{"compound": "Pd2Ni2GeTi", "space_group": "P4mm", "method": "PET-OMat-S (machine-learned potential)", "remark": "without LO-TO splitting", "highest phonon wavenumber at q = 0 (without LO–TO splitting) [cm^-1]": 286}
{"compound": "Ag5Au4", "space_group": "I4/mmm", "method": "r2SCAN", "DOS within ~0.2 eV of EF [states/eV per atom]": 0.257}
{"compound": "Pb2Cd5Se7", "space_group": "R3m", "method": "PBEsol", "me* [mₑ]": 0.17}
{"compound": "Sc3C2Ge", "space_group": "P63/mmc", "method": "PBEsol", "DOS within ~0.4 eV of EF [states/eV per atom]": 0.581}
{"compound": "CsCl-type MnNi", "system": "+0.5% equibiaxial strain in (001)", "method": "PBEsol+DMFT", "maximum long-time d-shell magnetic moment in the paramagnetic phase [Bohr magnetons]": 3.529, "maximum equal-time d-shell moment [Bohr magnetons]": 3.681}
{"compound": "Ge2TiCl7F", "space_group": "Cm", "method": "rev-vdW-DF2", "atomic volume [Å3/atom]": 24}
{"compound": "AlSn5Co6", "space_group": "Cmmm", "system": "magnetic ordering: ferromagnetic", "method": "LDA", "DOS within ~0.4 eV of EF [states/eV per atom]": 0.806, "electron spin polarization in an energy window around EF [%]": -27.06, "largest local spin magnetic moment μ_spin [Bohr magnetons]": 0.504}
{"compound": "Sc2Ge2S7", "space_group": "C2/m", "method": "r2SCAN", "E_f [eV per atom]": -1.0}
{"compound": "NOBrF4", "space_group": "I4cm", "system": "at 1 GPa", "method": "PBEsol+D3(BJ)", "atomic volume [Å3/atom]": 14}
{"compound": "IrBa2O4", "space_group": "I4/mmm", "method": "r2SCAN", "atomic volume [Å3/atom]": 15}
{"compound": "W2Co3PtNi2", "space_group": "Pmm2", "system": "-0.75% uniaxial strain along [001]", "method": "r2SCAN", "calculated E_gap [eV]": 0.0}
{"compound": "CH2Br2", "space_group": "C2/c", "method": "r2SCAN+D3(BJ)", "me* [mₑ]": 0.83}
{"compound": "ordered Mg0.4Hg0.6S0.8Se0.2", "space_group": "Imm2", "method": "PBEsol", "E_f [eV per atom]": -0.6}
{"compound": "In2CuAg", "space_group": "P-6m2", "system": "lattice fixed to that of PdCuIn2", "method": "LDA", "calculated E_gap [eV]": 0.0}
{"compound": "Ti2ZrBa3O9", "space_group": "Amm2", "system": "at 12 GPa", "method": "r2SCAN-L", "me* [mₑ]": 0.66}
{"compound": "TeAsI", "space_group": "P3m1", "method": "r2SCAN+D3(BJ)", "atomic volume [Å3/atom]": 32}
{"compound": "PdBaSb", "space_group": "P63/mmc", "method": "r2SCAN", "E_f [eV per atom]": -1.0}
{"compound": "AlIn2P2As", "space_group": "P3m1", "method": "PET-OMAD-S (machine-learned potential)", "bulk modulus B [GPa]": 65}
{"compound": "Ga2CaSe2Te2", "space_group": "Cccm", "method": "PBEsol", "volumetric mass density [g cm⁻³]": 5.108, "mean distance to the closest neighbouring atom [angstrom]": 2.595, "a-axis lattice constant [angstrom]": 6.494, "length of lattice vector b [angstrom]": 10.75, "unit cell dimension c [angstrom]": 11.04, "avg. NN distance at the Ca site (8 neighbors) [angstrom]": 3.222}
{"compound": "In2AgNi2Pd3", "space_group": "R3m", "method": "BEEF-vdW", "DOS within ~0.2 eV of EF [states/eV per atom]": 0.613}
{"compound": "ordered Al0.5Ga0.5SbN2", "space_group": "I-4", "method": "WC", "calculated E_gap [eV]": 0.0}
{"compound": "BaTeBr", "space_group": "Immm", "method": "PBEsol", "E_f [eV per atom]": -1.8}
{"compound": "Gd3SbO3", "space_group": "C2/m", "system": "at 10 GPa", "method": "PBEsol", "remark": "not the ground state", "maximum distance from Gd to its first-shell neighbors [angstrom]": 2.412, "relative volume variation [%]": -8.680}
{"compound": "Cu7Co3", "space_group": "Cm", "system": "lattice fixed to that of Rh3Cu7", "method": "r2SCAN", "calculated E_gap [eV]": 0.0}
{"compound": "AgLi3I4", "space_group": "Fmm2", "method": "HSE06", "atomic volume [Å3/atom]": 34}
{"compound": "ordered Ta0.5Nb0.5Ru2", "space_group": "P-3m1", "method": "PBEsol", "remark": "without LO-TO splitting", "highest phonon wavenumber at q = 0 (without LO–TO splitting) [cm^-1]": 330}
{"compound": "CClSb", "space_group": "I4mm", "system": "at 1.5 GPa", "method": "PET-OMAD-S+D3(BJ) (machine-learned potential)", "atomic volume [Å3/atom]": 28}
{"compound": "Zn4N2Se", "space_group": "Cmcm", "method": "PET-OMat-S (machine-learned potential)", "remark": "without LO-TO splitting", "highest phonon wavenumber at q = 0 (without LO–TO splitting) [cm^-1]": 543}
{"compound": "Co2V2O7 (cobalt pyrovanadate)", "space_group": "C2/c", "method": "EV93", "largest local spin magnetic moment μ_spin [Bohr magnetons]": 2.542}
{"compound": "AuYO2", "space_group": "P63/mmc", "system": "uniaxial strain ∥ [11-20]: +3%", "method": "PBEsol", "lowest optical phonon frequency at Γ (imaginary shown as negative) [cm^-1]": 19.56, "⟨ε∞⟩": 5.616, "orientationally averaged refractive index in the long-wavelength limit": 2.370}
{"compound": "WAs2", "space_group": "Cmc21", "system": "-1.5% uniaxial strain along [001], other dimensions held", "method": "HSE06", "calculated E_gap [eV]": 0.0}
{"compound": "GaLuB2O6", "space_group": "R-3", "system": "+3% equibiaxial strain in (0001)", "method": "r2SCAN", "atomic volume [Å3/atom]": 10}